First-principles data

Cu2O3 [Cmmm] | GAM | average DOS within approximately ±0.4 eV of the Fermi level: 0.605 states/eV per atom | spin polarisation in the vicinity of the Fermi level: -8.89 % | largest on-site spin moment: 0.360 Bohr magnetons
FeCoPd2P2 [P-4m2], Ag substituting for Pd, 1 in 8 | AM05 | average DOS within approximately ±0.4 eV of the Fermi level: 0.541 states/eV per atom
AsBa₄ [R3̄m], Sr_Ba defect (12-fold site), on 1 of 28 sublattice sites | r2SCAN | average DOS within approximately ±0.4 eV of the Fermi level: 1.030 states/eV per atom
Au₄Ba₃La [P4/mmm] | PBEsol | average DOS within approximately ±0.4 eV of the Fermi level: 0.732 states/eV per atom
ordered Sr₀.₅Ca₀.₅IrSi [P4mm] | OFR2 | average DOS within approximately ±0.4 eV of the Fermi level: 0.463 states/eV per atom
CaCoNiSi2 [I-4m2], neutral Ni-on-Si antisite, 25-atom cell | PBEsol | average DOS within approximately ±0.4 eV of the Fermi level: 0.666 states/eV per atom
Ba₃CaSr₃ [P6₃/m] | HISS | average DOS within approximately ±0.4 eV of the Fermi level: 1.233 states/eV per atom
Ge₂InLa₂ [P4/mbm], Zr_La defect, doped with 6.25% zirconium | PBEsol | average DOS within approximately ±0.4 eV of the Fermi level: 0.473 states/eV per atom
BCo₂LaP [I4mm] | r2SCAN | average DOS within approximately ±0.4 eV of the Fermi level: 0.566 states/eV per atom
Y5Ir3 [P63/mcm], Ca substituting for Y (14-fold site), 1 in 20 | HSE06 | average DOS within approximately ±0.4 eV of the Fermi level: 0.544 states/eV per atom
Ni₁₃V₂ [P1̄] | HISS | average DOS within approximately ±0.4 eV of the Fermi level: 0.646 states/eV per atom
Sc4STe5 [P-1] | PBEsol | average DOS within approximately ±0.4 eV of the Fermi level: 0.326 states/eV per atom
Hf₂Se₄Te₂Ti, V_Se⁰ defect (site 2 of 4) in a sheet, 27-atom supercell | HISS | average DOS within approximately ±0.4 eV of the Fermi level: 0.275 states/eV per atom
AlCaF₆ [Fm3̄m], V_F⁰ defect, 32-atom supercell | r2SCAN | average DOS within approximately ±0.4 eV of the Fermi level: 0.935 states/eV per atom
AsSb₃Te₃ [C2/m], V_Te⁰ defect (site 2 of 3), 42-atom supercell | rVV10 | average DOS within approximately ±0.4 eV of the Fermi level: 0.266 states/eV per atom
GeSnTe₃, nanosheet | r2SCAN (remark: doubtful: the average over energy may be far from the value at the Fermi level itself, and can even change the other way) | average DOS within approximately ±0.4 eV of the Fermi level: 0.374 states/eV per atom